Computed values

- NaBeP (P-6m2, #187), (11-20) slab, film thickness 14.6 Å: mTASK EA 2.17 eV
- SnGe4S3Te2 (R3m, #160), (11-20) slab, film thickness 4.0 Å: HSE EA 3.66 eV